DFT results

When a neutral rhodium-on-platinum antisite in PtRh2Mg5 (Pbam, #55) (32-atom cell) is calculated with MS-B86bl, the density of electronic states g(E) within roughly 0.4 eV on either side of the Fermi level is 0.379 states/eV per atom. We ran HSE06 on the neutral palladium vacancy in PdTi2Si2 (P4/mbm, #127) (30-atom cell) and found that its density of electronic states g(E) within roughly 0.4 eV on either side of the Fermi level is 0.412 states/eV per atom.